Task: estimate the rev-vdW-DF2 result for an ordered monolayer of the thiol C12H23F3S (R-SH → RS* + ½ H2, R = 12,12,12-trifluorododecyl) on bare Cu(111) substrate (grafting density 4.55 molecules/nm², 1 per simulation cell) (remark: this kind of calculation missed its lab check; without the metal adatoms that real thiolates bind).
Answer: molecular layer thickness, taken as the vertical distance from the uncoated surface's top atom to the layer's top atom, H not counted 15.2 angstrom